Calculated properties

Compound & Symmetry & Case & Functional & Remark & Result \\
\hline
LuZr3N4 & Cmmm & - & GGA-PBEsol & - & ρ(300 K) 14.0 micro-ohm cm \\
magnesium telluride & R3m, #160 & -0.5% isotropic strain within the (0001) plane & r2SCAN meta-GGA & - & relative change in the (0001) interplanar spacing 0.403 % \\
Sr$_2$LaBiO$_6$ (strontium lanthanum bismuth oxide) & R-3, #148 & - & r2SCAN meta-GGA & - & lowest zone-center optical phonon frequency (negative if imaginary) 91.65 1/cm \\
Fr$_2$AgBiBr$_5$Cl & I4mm, #107 & - & r2SCAN meta-GGA & doubtful & directionally averaged hole effective mass (harmonic mean) 0.404 m_e \\
CoGe4 & Ccce & - & HSE06 hybrid DFT & - & V/N 15.9 Å³/atom \\
LuMo5 & P4/mmm & +1% uniaxial strain along [100] & optB88-vdW & - & DOS within ~0.2 eV of E$_F$ 0.789 states/eV per atom; energy relative to the unstrained structure 1.340 meV per atom; σ (uniaxial, tension positive) 2.682 GPa \\
gallium tantalate & Cmmm, #65 & +3% [100] uniaxial strain & PET-MAD-S 1.6 (machine-learned potential) & - & V/N 11.1 Å³/atom \\
Al2CTe & I-42d & - & r2SCAN meta-GGA & - & Θ$_D$ (elastic) 464.3 K \\
BaSrMgWO6 & F-43m & at 7.5 GPa & GGA-PBEsol & - & calculated direct gap E$_g$,dir 2.975 eV \\
BaAuAgGe$_2$ (barium gold silver germanide) & F222, #22 & - & GGA-PBEsol & - & V/N 22.1 Å³/atom \\
Sc5Ga3N8 & Pmmm & - & PET-OMAD-S (machine-learned potential) & - & V/N 10.6 Å³/atom \\
InAsO$_3$ & R3m, #160 & - & AFQMC & - & atomisation energy per atom 4.309 eV per atom \\
Rh-Ni compound Rh$_4$Ni & I4/m, #87 & pressurized to 10 GPa & MACE-MPA-0 (machine-learned potential) & - & V/N 13.2 Å³/atom \\
ordered Sn$_{0.0625}$Ge$_{0.75}$Si$_{0.1875}$ & P3m1, #156 & +3% (0001) biaxial strain, out-of-plane dimension fixed & GFN1-xTB (tight binding) & - & energy relative to the unstrained structure 19.36 meV per atom; average in-plane stress (tensile positive) 3.890 GPa \\
Cd2GeSe4 & I-4 & - & r2SCAN meta-GGA & - & V/N 27.1 Å³/atom \\
ordered Sc$_{0.4}$Ga$_{0.2}$Al$_{0.4}$N & R-3m, #166 & - & PET-MAD-S 1.6 (machine-learned potential) & - & Voigt–Reuss–Hill shear modulus 164.8 GPa; aggregate Young's modulus Y (VRH) 399.6 GPa; second-order elastic constant C$_{11}$ 478.4 GPa; second-order elastic constant C$_{12}$ 129.4 GPa; second-order elastic constant C$_{13}$ 83.17 GPa; second-order elastic constant C$_{33}$ 539.7 GPa \\